α-dirubidium telluride, (110) facet, 9.4 Å thick layer
functional: r2SCAN
ionization energy: 3.23 eV
expt.: Rb2Te (phase not stated): ionisation energy = 3.7 eV (photoemission threshold)

Ag5F4Br (No. 87), (100) facet, 11.7 Å thick layer
functional: HSEsol
ionization energy: 6.31 eV

CdTe (Pbca), (001) surface, 8.0 Å film
functional: LDA
ionization energy: 5.67 eV
expt.: CdTe (F-43m): ionisation energy = 5.8 eV

Rb4OBr2 (No. 139), (001) facet, 8.5 Å thick layer
functional: r2SCAN
ionization energy: 2.38 eV

Ga2In2S5Se (No. 5), (100) facet, 18.6 Å thick layer
functional: HSE06
remark: doubtful: the cells may differ in a second way, such as a distortion that only some of them made, so their differences needn't come from the stated change
ionization energy: 6.75 eV

NiSrTeO6 (No. 149), (11-20) facet, 5.0 Å thick layer
functional: r²SCAN+rVV10
ionization energy: 6.85 eV

KInSbH (R3m), (11-20) surface, 13.6 Å film
functional: HISS
ionization energy: 4.45 eV

Pb2SnS2Se (P-3m1), (11-20) surface, 8.4 Å film
functional: r2SCAN
ionization energy: 4.57 eV

ZnCdMg2Se4 (No. 121), (100) facet, 11.8 Å thick layer
functional: HISS
ionization energy: 6.98 eV

Ga2In2N3As (No. 8), (010) facet, 5.1 Å thick layer
functional: r2SCAN
ionization energy: 5.22 eV

GeSi2 (No. 141), (110) facet, 6.9 Å film with H-terminated surfaces
functional: WC
ionization energy: 5.14 eV

IrSF (P3m1), sheet, 4 layers
functional: LDA
remark: doubtful: the smearing may have much effect on the result
ionization energy: 4.10 eV

CdBeO2 (No. 122), (110) facet, 9.8 Å thick layer
functional: HSE06
ionization energy: 6.72 eV

PtSn2S4Se2 (No. 8), sheet, 1L
functional: r²SCAN+D3(BJ)
remark: doubtful
ionization energy: 6.27 eV

CsGaH4 (Pnma), (100) surface, 14.8 Å film
functional: HISS+SOC
ionization energy: 7.24 eV

yttrium zirconate (No. 12), (010) facet, 9.4 Å thick layer
functional: HSE12
ionization energy: 7.13 eV

TlCdSb (Pnma), (010) surface, 7.4 Å film
functional: r2SCAN
ionization energy: 4.28 eV

CaHOF (Pmn21), (100) surface, 10.6 Å film
functional: r²SCAN+rVV10
ionization energy: 6.06 eV

AsP (No. 11), sheet, 3-layer
functional: r²SCAN+D4
ionization energy: 5.19 eV

phosphonium bromide (No. 129), sheet, 3-layer
functional: HSE06+D3
ionization energy: 7.84 eV

Zn3Cd2Se2Te3 (No. 8), (010) facet, 8.6 Å thick layer
functional: N12-SX
ionization energy: 5.75 eV

AgNaC2 (No. 123), (110) facet, 13.1 Å thick layer
functional: HSE06
ionization energy: 6.00 eV

Cu2SiS3 (No. 36), (100) facet, 16.2 Å thick layer
functional: mBEEF
ionization energy: 5.41 eV

MnAg3F7 (No. 8), (010) facet, 10.6 Å thick layer
functional: HSE03
remark: doubtful: this k-mesh is coarse for a metal
ionization energy: 6.84 eV

silver sesquioxide (No. 43), (110) facet, 16.2 Å thick layer
functional: LDA
ionization energy: 6.63 eV

BiFeO4 (No. 109), (110) facet, 7.3 Å thick layer
functional: PBEsol
ionization energy: 5.64 eV

In2PAs (No. 29), (100) facet, 7.3 Å thick layer
functional: r²SCAN+SOC
ionization energy: 5.42 eV

arsenopyrite-type RhP2 (P21/c), (100) surface, 10.6 Å film
functional: SCAN+rVV10
ionization energy: 5.46 eV

hexagonal Gd2O2S (P-3m1), (10-11) surface, 8.9 Å film
functional: r2SCAN
ionization energy: 2.09 eV

IrCdRbCl6 (No. 149), (11-20) facet, 9.8 Å thick layer
functional: r2SCAN
ionization energy: 6.51 eV

caesium tetrachloroaluminate (No. 62), (100) facet, 11.6 Å thick layer
functional: TASK
ionization energy: 7.79 eV

TiZrMgO5 (No. 12), (001) facet, 10.2 Å thick layer
functional: r2SCAN
ionization energy: 5.98 eV